Computed values

An O atom (bonded to 1 Ga and 3 Zn; 3.24 Å from the defect) at an O vacancy holding one H (charge +1; as H on metal; the missing O was bonded to 1 Ga and 3 Zn; nearest metals Ga at 1.8 Å, Zn at 2.3 Å, Zn at 2.4 Å, Zn at 2.5 Å and Zn at 3.6 Å) in amorphous Ga-Zn-O with Ga:Zn = 1:2 was studied in r2SCAN (remark: such values missed their lab check; a learned potential made the glass), where its C_Q (e²qQ/h) of ¹⁷O equals 2.72 MHz and its electric field gradient asymmetry parameter equals 0.64.
An O atom (bonded to 2 Ga and 1 Zn; 3.99 Å from the defect) at interstitial H (charge +1; as a hydroxyl; nearest metals Ga at 2.3 Å, Ga at 2.3 Å, Zn at 2.4 Å, Ga at 2.7 Å and Zn at 3.0 Å) in amorphous Ga-Zn oxide (Ga:Zn = 1:1) was studied in LAK on r2SCAN geometries (remark: such values missed their lab check; a learned potential made the glass; includes a lasting rearrangement of the glass), where its C_Q (e²qQ/h) of ¹⁷O equals 3.95 MHz.
An O atom (bonded to 1 In and 3 Zn; 3.31 Å from the defect) at an O vacancy holding one H (charge +1; as H on metal; the missing O was bonded to 1 In and 3 Zn; nearest metals Zn at 1.8 Å, In at 2.1 Å, Zn at 2.5 Å, Zn at 2.6 Å and Zn at 2.9 Å) in amorphous In-Zn-O with In:Zn = 1:3 was studied in HSE06 on r2SCAN geometries (remark: such values missed their lab check; a learned potential made the glass), where its C_Q (e²qQ/h) of ¹⁷O equals -0.98 MHz.
Within r2SCAN with semicore states, an O atom (bonded to 2 In, 1 Ga and 1 Zn at 2.02 to 2.16 Å) in amorphous 2:1:2 indium-gallium-zinc oxide (quenched sample no. 6, free of defects) (remark: such values missed their lab check; a learned potential made the glass; the sign means little, as η is near 1) is found to have a C_Q (e²qQ/h) of ¹⁷O of 2.18 MHz.
An O atom (bonded to 3 In at 2.07 to 2.18 Å) in amorphous In2O3 (defect-free, quenched sample 5) was studied in r2SCAN with semicore states (remark: such values missed their lab check; a learned potential made the glass), where its C_Q (e²qQ/h) of ¹⁷O equals 5.05 MHz.
Within LAK on r2SCAN geometries, an O atom (bonded to 1 Ga and 3 Zn at 1.91 to 2.08 Å) in amorphous Ga-Zn-O with Ga:Zn = 1:5 (quenched sample no. 6, free of defects) (remark: such values missed their lab check; a learned potential made the glass) is found to have a C_Q (e²qQ/h) of ¹⁷O of -3.22 MHz.
An O atom (bonded to 3 In and 1 Ga at 1.89 to 2.35 Å) in amorphous In-Ga-Zn oxide (In:Ga:Zn = 3:1:1) (defect-free, quenched sample 7) was studied in r2SCAN with semicore states (remark: such values missed their lab check; a learned potential made the glass), where its C_Q (e²qQ/h) of ¹⁷O equals -1.96 MHz.
Within r2SCAN with semicore states, an O atom (bonded to 1 In and 2 Ga at 1.84 to 2.08 Å) in amorphous 2:3:1 indium-gallium-zinc oxide (quenched sample no. 6, free of defects) (remark: such values missed their lab check; a learned potential made the glass; the sign means little, as η is near 1) is found to have a C_Q (e²qQ/h) of ¹⁷O of 3.85 MHz.